With vdW-DF-C09, we obtain for A15 V$_3$Pd (remark: without LO-TO splitting) a highest optical phonon frequency at Γ of 267 cm-1. With r²SCAN+SOC, we obtain for TlGeP (space group P3m1, trigonal) an atomic volume of 26 Å³ per atom. Calculations on Ta$_6$O (tantalum oxide) (space group C2/m, monoclinic) (+1.2% biaxial strain in the (001) plane) with optB88-vdW yield a D(E) averaged from about 0.2 eV below to about 0.2 eV above E$_F$ of 0.539 states/eV per atom. With PET-OMAD-S (machine-learned potential), we obtain for PdIn intermetallic (space group R$\bar{3}$m, rhombohedral) an atomic volume of 17 Å³ per atom.